According to r²SCAN+D3(BJ)-ATM, the (110) surface of WRuGe2 in Fm-3m (6.5 Å film) has a density of states within about 0.2 eV of the Fermi level of 0.863 states/eV per atom. According to r²SCAN+rVV10, Pt$_{3}$TeSe$_{5}$ in R3 has a density of states within about 0.2 eV of the Fermi level of 0.212 states/eV per atom. At the DFT-r2SCAN level, a (101) slab of Au$_{2}$In in I4/mcm (6.8 Å slab) shows a density of states within about 0.2 eV of the Fermi level of 0.248 states/eV per atom. According to DFT-r2SCAN, MgZrZn$_{2}$ in Fm$\bar{3}$m has a density of states within about 0.2 eV of the Fermi level of 0.298 states/eV per atom and a mean Fermi velocity of 5.880 10⁵ m/s. According to DFT-PBEsol, a (110) slab of CrRh$_{4}$ in I4/m (12.6 Å slab) has a density of states within about 0.2 eV of the Fermi level of 1.322 states/eV per atom, a spin polarisation near the Fermi level of 14.98 % and a largest spin moment on one atom of 1.742 μB. According to DFT-r2SCAN, a (110) slab of TiIr$_{8}$ in I4/mmm (23.0 Å slab) has a density of states within about 0.2 eV of the Fermi level of 1.086 states/eV per atom. According to DFT-HSE06, a (100) thin film of Ca$_{2}$Pd$_{2}$Cu (roughly 7 angstroms thick, using the ordered phase's crystallographic axes, outermost calcium atoms replaced by strontium) has a density of states within about 0.2 eV of the Fermi level of 0.314 states/eV per atom. According to r²SCAN-L, TaMo$_{6}$ in R$\bar{3}$m has a density of states within about 0.2 eV of the Fermi level of 0.512 states/eV per atom. At the DFT-PBEsol level, a (100) slab of Sn$_{3}$Si$_{6}$C in Imm2 (7.8 Å slab) shows a density of states within about 0.2 eV of the Fermi level of 0.223 states/eV per atom. At the DFT-PBEsol level, a (100) slab of Zr$_{3}$Fe in Cmcm (4.9 Å slab) shows a density of states within about 0.2 eV of the Fermi level of 1.175 states/eV per atom, a spin polarisation near the Fermi level of -23.05 % and a largest spin moment on one atom of 1.579 μB. At the r²SCAN+SOC level, a (101) slab of Sc$_{2}$RuZn$_{2}$ in I4/mmm (6.3 Å slab) shows a density of states within about 0.2 eV of the Fermi level of 0.701 states/eV per atom. According to DFT (LDA), a (10$\bar{1}$0) thin film of ScZr$_{2}$N$_{3}$ (thickness ≈ 11 Å, indexed as {211} in the underlying cubic cell, O substituted for the outermost N) has a density of states within about 0.2 eV of the Fermi level of 0.366 states/eV per atom.